First-principles data

| Compound | Symmetry | System | Theory | Remark | Result | experiment |
|---|---|---|---|---|---|---|
| Fe2Co3Ni3 | #115 | - | revPBE | - | density of states within about 0.2 eV of the Fermi level 0.700 states/eV per atom; spin polarisation near the Fermi level -56.83 %; largest spin moment on one atom 2.871 μB | - |
| CeB6 | #221 | - | LDA | doubtful | density of states within about 0.2 eV of the Fermi level 0.709 states/eV per atom; spin polarisation near the Fermi level 56.21 % | - |
| ScNbPb2F6 | Amm2 | - | rVV10 | doubtful | density of states within about 0.2 eV of the Fermi level 0.477 states/eV per atom | - |
| ZrTi2N3 | #164 | biaxially strained by +3% in the (10-10) plane | PBE | - | density of states within about 0.2 eV of the Fermi level 0.397 states/eV per atom | - |
| NbAl3 | #65 | - | LAK | - | density of states within about 0.2 eV of the Fermi level 0.458 states/eV per atom; mean Fermi velocity 5.678 10⁵ m/s | - |
| Au3Cu3Sn2 | #38 | - | PBE | - | density of states within about 0.2 eV of the Fermi level 0.271 states/eV per atom | - |
| InScMn2O6 | #164 | spin polarization neglected | PBE | - | density of states within about 0.2 eV of the Fermi level 0.664 states/eV per atom | - |
| W2Ta3 | #69 | - | PBEsol | - | density of states within about 0.2 eV of the Fermi level 0.826 states/eV per atom | - |
| RuSi2 | #225 | at the lattice parameters of CoSi2 | LDA | - | density of states within about 0.2 eV of the Fermi level 0.580 states/eV per atom; mean Fermi velocity 6.525 10⁵ m/s; elastic constant C11 359.4 GPa; elastic constant C12 399.9 GPa; elastic constant C44 -41.73 GPa | - |
| Ni2MnGa | Fm-3m | +1% biaxial strain in the (001) plane | PBEsol | - | density of states within about 0.2 eV of the Fermi level 0.680 states/eV per atom; mean Fermi velocity 4.113 10⁵ m/s; spin polarisation near the Fermi level -31.69 %; largest spin moment on one atom 3.266 μB; energy relative to the unstrained cell 0.402 meV/atom; mean in-plane stress, positive in tension 0.408 GPa | unstrained Ni2MnGa (L2_1, Fm-3m): ordered moment 2.74 μB (for Mn, extrapolated to 0 K, polarised neutron scattering) |
| NaLiGe2 | #44 | - | PBEsol | - | density of states within about 0.2 eV of the Fermi level 0.145 states/eV per atom; mean Fermi velocity 4.334 10⁵ m/s | - |
| TiV4Mo | #216 | uniaxial [001] strain of -1.6% | PBEsol | - | density of states within about 0.2 eV of the Fermi level 1.326 states/eV per atom; energy relative to the unstrained cell 0.984 meV/atom; uniaxial stress, positive in tension -1.669 GPa | - |
| Ag2In2Si | #8 | - | PBEsol | - | density of states within about 0.2 eV of the Fermi level 0.367 states/eV per atom | - |
| W2N | #162 | at the lattice parameters of Nb2N | LDA | - | density of states within about 0.2 eV of the Fermi level 0.583 states/eV per atom | - |
| Cd3InPAs2 | #187 | - | PBE | - | density of states within about 0.2 eV of the Fermi level 0.565 states/eV per atom | - |
| Al4C2Sn | #160 | P = 8 GPa | LDA | - | density of states within about 0.2 eV of the Fermi level 0.231 states/eV per atom | - |